Formula & Symmetry & Method & Result \\
\hline
PdSr₂ & C2/m & r2SCAN+rVV10 & exfoliation energy 47.7 meV/Å²; exfoliation energy 244 meV/atom; layer states at Fermi level 0.51 per eV per atom; layer work function 2.73 eV; layer net moment 0.24 μB per formula unit \\
SnAgP₂Se₆ & C2 & r2SCAN+rVV10 & exfoliation energy 17.5 meV/Å²; exfoliation energy 66 meV/atom; layer states at Fermi level 0.46 per eV per atom; layer work function 5.13 eV; layer thickness between outermost nuclei 3.54 Å \\
Sb₂OS₂ (antimony oxysulfide) & Cmc2₁ & r2SCAN+rVV10 & exfoliation energy 27.9 meV/Å²; exfoliation energy 75 meV/atom; exfoliation energy without relaxing the layer 34.6 meV/Å² \\
PbSnIBr3 & Cmcm & r2SCAN+rVV10 & exfoliation energy 8.5 meV/Å²; exfoliation energy 38 meV/atom; exfoliation energy from a better stacking 11.1 meV/Å² \\
Nb₂MnTe₆ & C2/m & r2SCAN+rVV10 & exfoliation energy 24.9 meV/Å²; exfoliation energy 102 meV/atom; layer states at Fermi level 0.28 per eV per atom; layer work function 4.98 eV; layer net moment 0.43 μB per formula unit \\
EuN₂H₁₄B₂ & Pbcn & r2SCAN+rVV10 & exfoliation energy 18.0 meV/Å²; exfoliation energy 25 meV/atom; layer ionisation energy 1.81 eV; layer electron affinity 0.73 eV; layer net moment 7 μB per formula unit \\
C₁₂H₄₀As₂Mn₃N₈S₈ & P1̄ & r2SCAN+rVV10 & exfoliation energy 11.1 meV/Å²; exfoliation energy 11 meV/atom; layer ionisation energy 3.88 eV; layer electron affinity 2.70 eV \\
GaGeTe (gallium germanium telluride) & R3̄m & r2SCAN+rVV10 & exfoliation energy 15.6 meV/Å²; exfoliation energy 37 meV/atom; layer ionisation energy 5.18 eV \\
VCr₂Te₆ & C2/m & r2SCAN+rVV10 & exfoliation energy 24.1 meV/Å²; exfoliation energy 100 meV/atom; layer states at Fermi level 0.30 per eV per atom; layer work function 5.32 eV; layer net moment 6.35 μB per formula unit \\
C₁₄H₁₁O₄Rb & C2/c & r2SCAN+rVV10 & exfoliation energy 12.5 meV/Å²; exfoliation energy 9 meV/atom; layer ionisation energy 5.52 eV; layer electron affinity 1.74 eV \\
AuSrBa & C2/m & r2SCAN+rVV10 & exfoliation energy 31.1 meV/Å²; exfoliation energy 190 meV/atom; layer states at Fermi level 0.56 per eV per atom; layer work function 2.82 eV; layer thickness between outermost nuclei 3.52 Å \\
Li2Cu2PaTe4 & C2/m & r2SCAN+rVV10 & exfoliation energy 17.1 meV/Å²; exfoliation energy 60 meV/atom; exfoliation energy from a better stacking 28.4 meV/Å² \\